Calculated properties

Task: estimate the HSE06 result for a neutral Cs vacancy in Cs2UBr6 (Fm-3m) (36-atom cell).
Answer: calculated gap between the highest occupied and lowest unoccupied levels 1.040 eV, net magnetic moment of the simulation cell (spin only) 7 μB and largest local spin magnetic moment μ_spin 1.856 μB

Task: estimate the DD-RSH-CAM result for Cuᵢ× in InK₃Cl₆ (R3̄) (calculated in a cell of 30 atoms).
Answer: calculated gap between the highest occupied and lowest unoccupied levels 3.270 eV, net magnetic moment of the simulation cell (spin only) 1 μB and largest local spin magnetic moment μ_spin 0.270 μB

Task: estimate the HSE06 result for Siᵢ× in X2-Sc₂SiO₅ (calculated in a cell of 32 atoms).
Answer: calculated gap between the highest occupied and lowest unoccupied levels 2.299 eV

Task: estimate the vdW-DF3-opt1 result for Al_Ga (site 1 of 4) in Ga₄InNAs₄ (R3m) (substitution level 1/16).
Answer: calculated gap between the highest occupied and lowest unoccupied levels 0.000 eV

Q: What does r2SCAN+D3(BJ)-ATM give for a neutral Al vacancy (site 1 of 2) in Al4ZrTiO10 (Amm2) (48-atom cell)?
A: The calculated gap between the highest occupied and lowest unoccupied levels is 1.082 eV.

Q: What does HSE06 give for Cu_Rh in Rh₃ZrB (Pm3̄m) (substitution level 1/24)?
A: The calculated gap between the highest occupied and lowest unoccupied levels is 0.000 eV.

Task: estimate the HSE06 result for Ti_W (site 2 of 2) in monoclinic WO₃ (P2₁/c) (substitution level 1/8).
Answer: calculated gap between the highest occupied and lowest unoccupied levels 1.900 eV, net magnetic moment of the simulation cell (spin only) 2 μB and largest local spin magnetic moment μ_spin 0.705 μB

Task: estimate the HSE06 result for S_P (next to 4 Nb and 2 Ta) in NbTaP₂ (Pc) (12.5% S-doped).
Answer: calculated gap between the highest occupied and lowest unoccupied levels 0.000 eV

Task: estimate the r2SCANh result for a neutral Ge-on-S antisite (site 4 of 4) in KLaGeS4 (P21) (28-atom cell).
Answer: calculated gap between the highest occupied and lowest unoccupied levels 1.232 eV

Task: estimate the HSE06+D3(BJ) result for Pb substituting for Sn (next to 6 Se) in HfSnS2Se2 (P3m1) (1 in 8).
Answer: calculated gap between the highest occupied and lowest unoccupied levels 0.484 eV

Task: estimate the PBE0 result for Ta₆Li₆O₁₇N (P1).
Answer: calculated gap between the highest occupied and lowest unoccupied levels 3.188 eV and largest local spin magnetic moment μ_spin 0.536 μB

Task: estimate the HISS result for W_Re in ReBa₂LiN₄ (P2₁/m) (25% W-doped).
Answer: calculated gap between the highest occupied and lowest unoccupied levels 1.869 eV, net magnetic moment of the simulation cell (spin only) 1 μB and largest local spin magnetic moment μ_spin 0.602 μB

Task: estimate the PBEsol result for Ta2Nb4VN7 (P-6m2).
Answer: calculated gap between the highest occupied and lowest unoccupied levels 0.000 eV

Q: What does PBEsol give for Re substituting for Mg in NiAs-type MgTe (P63/mmc) (1 in 18)?
A: The calculated gap between the highest occupied and lowest unoccupied levels is 0.000 eV.

Q: What does TM give for chalcopyrite InCuSe₂ (I4̄2d)?
A: The calculated gap between the highest occupied and lowest unoccupied levels is 0.000 eV.

Q: What does HSE06 give for Br substituting for S (site 2 of 3) in wurtzite-stannite Cu2HgGeS4 (Pmn21) (1 in 16)?
A: The calculated gap between the highest occupied and lowest unoccupied levels is 0.000 eV.

Task: estimate the WC result for Ga_Zn in SnZnCu₂O₄ (C2/m) (substitution level 1/4).
Answer: calculated gap between the highest occupied and lowest unoccupied levels 0.000 eV

Task: estimate the DD-r2SCANH result for Nb_Cu in beta-CuCNS (P6₃mc) (substitution level 1/8).
Answer: calculated gap between the highest occupied and lowest unoccupied levels 1.962 eV

Q: What does HSE06 give for In_P× (site 1 of 4) in Al₃InP₄ (Pm) (calculated in a cell of 32 atoms)?
A: The calculated gap between the highest occupied and lowest unoccupied levels is 0.597 eV, the net magnetic moment of the simulation cell (spin only) is 2 μB and the largest local spin magnetic moment μ_spin is 0.355 μB.

Task: estimate the HSE06 result for Ge_N (site 1 of 4) in AlSc₆N₇ (R3̄m) (4.76% Ge-doped) (remark: doubtful: the moment doesn't fit the electron count, so bands are partly filled on this k-mesh).
Answer: calculated gap between the highest occupied and lowest unoccupied levels 0.000 eV, net magnetic moment of the simulation cell (spin only) 0.555 μB and largest local spin magnetic moment μ_spin 0.187 μB

Q: What does LDA give for P substituting for O (site 7 of 9) in La2W2O9 (P-1) (1 in 18)?
A: The calculated gap between the highest occupied and lowest unoccupied levels is 0.512 eV.

Q: What does revTPSS give for Bi_Se (site 2 of 5) in Pt₄ZrS₅Se₅ (Cm) (20% Bi-doped)?
A: The calculated gap between the highest occupied and lowest unoccupied levels is 0.000 eV.

Q: What does optB88-vdW give for P_Si (site 3 of 3) in Sn₃Si₅ (Fmm2) (substitution level 1/20)?
A: The calculated gap between the highest occupied and lowest unoccupied levels is 0.000 eV.

Q: What does HSE06 give for Ga_Sb× (site 6 of 6) in Al₃Ga₅As₂Sb₆ (Pm) (calculated in a cell of 32 atoms)?
A: The calculated gap between the highest occupied and lowest unoccupied levels is 0.000 eV.

Q: What does PBEsol give for Bi_Te in Cd₂SeTe (I4̄2d) (substitution level 1/8)?
A: The calculated gap between the highest occupied and lowest unoccupied levels is 0.000 eV.

Task: estimate the HSE06 result for La_Ba in SrBaGeO₄ (P2₁/m) (25% La-doped).
Answer: calculated gap between the highest occupied and lowest unoccupied levels 0.000 eV

Task: estimate the DD-r2SCANH result for Bi substituting for As in BaZrAs2O8 (P-3) (1 in 6).
Answer: calculated gap between the highest occupied and lowest unoccupied levels 5.276 eV

Task: estimate the DD-RSH-CAM result for a neutral Zn vacancy in Zn3Al2Te6 (R3) (33-atom cell).
Answer: calculated gap between the highest occupied and lowest unoccupied levels 1.399 eV

Q: What does HSE06 give for S_P (next to 1 Al and 3 Ga) in Al₂GaPAs₂ (P3m1) (substitution level 1/8)?
A: The calculated gap between the highest occupied and lowest unoccupied levels is 0.000 eV.

Q: What does WC give for V_Ge× (site 2 of 2) in SnGe₂Si₇ (P1) (calculated in a cell of 30 atoms)?
A: The calculated gap between the highest occupied and lowest unoccupied levels is 0.000 eV.

Task: estimate the r2SCAN-L result for Zn substituting for Ga in SC16 GaAs (Pa-3) (1 in 16).
Answer: calculated gap between the highest occupied and lowest unoccupied levels 0.000 eV

Q: What does SOGGA give for Mo substituting for Ta in TaP (I41md) (1 in 18)?
A: The calculated gap between the highest occupied and lowest unoccupied levels is 0.000 eV.